DFT results

Calculations on Si incorporated on the As sublattice paired with an As-site vacancy in GaAs (charge +1, spin 1/2, about Cs symmetry, nucleus: As with 4 Ga at 2.45 to 2.48 Å, 2.46 Å from the atom with the most spin, mean of 2 alike) with r2SCAN on HSE06 geometries (remark: this charge is never the stable one) yield an arsenic-75 quadrupolar coupling constant C_Q of 27.0 MHz and a Voronoi spin population of the atom of 0.040 electrons. Calculations on As on C's site next to interstitial C in C [Fd-3m] (charge 0, spin 1/2, about Cs symmetry, nucleus: As with 5 C at 1.79 to 2.01 Å, part of the defect, 2.41 Å from the atom with the most spin) with PBEsol on HSE06 geometries (remark: its atoms moved far from the named sites) yield an arsenic-75 quadrupolar coupling constant C_Q of -32.2 MHz and a Voronoi spin population of the atom of 0.003 electrons. With r2SCAN on HSE06 geometries, we obtain for the As–vacancy pair (E center) in Ge (at the measured lattice, charge 0, spin 1/2, about Cs symmetry, nucleus: As with 3 Ge at 2.48 Å, part of the defect, 3.62 Å from the atom with the most spin) (remark: probably depends on the cell's size; sensitive to the k-mesh) an arsenic-75 quadrupolar coupling constant C_Q of -71.0 MHz and a Voronoi spin population of the atom of 0.004 electrons.